Simulation summary

At the harmonic transition-state theory on r2SCAN+rVV10//rev-vdW-DF2 level, the splitting of adsorbed Al(CH3)2Cl into adsorbed Al(CH3)2 and one chlorine adatom on the Al-terminated (001) face of theta-phase CuAl2 precovered with iodine at an areal density of 6.8 atoms/nm² (1.46 nm² cell) (remark: the same calculation in rev-vdW-DF2 missed its lab check on clean surfaces' barriers; the saddle has no imaginary mode on a rigid slab; the surface itself rearranges; may be too fast, as any rise to the separated fragments isn't counted) shows a lg(k_fwd/s⁻¹) at 200 °C of 2.7, a lg(k_fwd/s⁻¹) at 300 °C of 4.2 and a lg(k_fwd/s⁻¹) at 400 °C of 5.3.
At the harmonic transition-state theory on RPBE//rev-vdW-DF2 level, the reaction Rh(EtCp)(cod)* + O* → Rh(EtCp)* + cyclo[CH(O)CH2CH2CHCHCH2CH2CH]* on Rh(111) precovered with 7.6 O per nm² (1.57 nm² cell, cod: 1,5-cyclooctadiene) (remark: includes a transfer of charge that depends on the cell, and is probably overstated; the layer has a lower arrangement that the search missed; the barrier may be too high, as the path starts above the reactants' lowest state; the layer rearranges into a higher form than its reference, and a lower one may exist; the search may have missed a lower arrangement of the layer; only an estimate, as no saddle converged; may be too fast, as any rise to the separated fragments isn't counted) shows a log10 of the forward rate constant in s⁻¹ at 200 °C, per site at unit coverages of -17.9, a log10 of the forward rate constant in s⁻¹ at 300 °C, per site at unit coverages of -12.6 and a log10 of the forward rate constant in s⁻¹ at 400 °C, per site at unit coverages of -8.8.
At the harmonic transition-state theory on optB88-vdW//rev-vdW-DF2 level, the reaction IrCp(CO)2* → Ir(cyclo[CCHCHCHCH])(CO)2* + H* on Ir(211) precovered with 7.7 O per nm² (1.82 nm² cell) (remark: the same calculation in rev-vdW-DF2 missed its lab check on clean surfaces' barriers; an adsorbed state may be short-lived; may be too fast, as any rise to the separated fragments isn't counted; further bonds break past the saddle) shows a lg(k_fwd/s⁻¹) at 200 °C of 6.6, a lg(k_fwd/s⁻¹) at 300 °C of 7.7 and a lg(k_fwd/s⁻¹) at 400 °C of 8.6.
At the harmonic transition-state theory on optB88-vdW//rev-vdW-DF2 level, the reaction Mo(CH2CHCH2)Cp(CO)2* + O* → MoCp(CO)2* + CH2CH(CH2)O* on Mo(110) precovered with 9.1 O per nm² (1.75 nm² cell) (remark: the same calculation in rev-vdW-DF2 missed its lab check on clean surfaces' barriers; the barrier may be too high, as the path starts above the reactants' lowest state; the layer rearranges into a higher form than its reference, and a lower one may exist; the barrier may be too low, as DFT didn't follow the whole path; DFT didn't follow the whole path; may be too fast, as any rise to the separated fragments isn't counted) shows a log10 of the forward rate constant in s⁻¹ at 200 °C, per site at unit coverages of -7.8, a log10 of the forward rate constant in s⁻¹ at 300 °C, per site at unit coverages of -4.3 and a log10 of the forward rate constant in s⁻¹ at 400 °C, per site at unit coverages of -1.8.
According to harmonic transition-state theory on RPBE//rev-vdW-DF2, the splitting of surface-bound CH3CH2I into surface-bound C2H5 and one I adatom on Ru(0001) with C6H5C2H5 preadsorbed at an areal density of 1.3 nm⁻² (1.59 nm² cell, PhEt: ethylbenzene) has a lg(k_fwd/s⁻¹) at 200 °C of 9.3, a lg(k_fwd/s⁻¹) at 300 °C of 10.0, a lg(k_fwd/s⁻¹) at 400 °C of 10.5 and a log10 of the reverse reaction rate per site in s⁻¹ at unit coverages and 300 °C of -0.8.
According to harmonic transition-state theory on optB88-vdW//rev-vdW-DF2, H2O* → OH* + H* on Al/Ru-terminated RuAl(110) (remark: the same calculation in rev-vdW-DF2 missed its lab check on barriers) has a lg(k_fwd/s⁻¹) at 200 °C of 8.0, a lg(k_fwd/s⁻¹) at 300 °C of 8.7, a lg(k_fwd/s⁻¹) at 400 °C of 9.2, a log10 of the reverse reaction rate per site in s⁻¹ at unit coverages and 300 °C of 0.6 and a log10 of the probability of reaction per surface impingement from the gas at 300 °C of -1.9.